ωB97X-D3(BJ) run on protolytic elimination of CH4 from In(CH3)2(OH) + H2O to form In(CH3)(OH)2 in the gas phase finished: distance between the newly bonded In and O atoms in the first product = 1.99 Å, MBO(In–O) for the new bond in the first product = 0.99, partial atomic charge (Hirshfeld) on In in product 1 = 0.73 e, new H–C bond length in the second product = 1.10 Å, Mayer bond order of the second product's new hydrogen–carbon bond = 1.00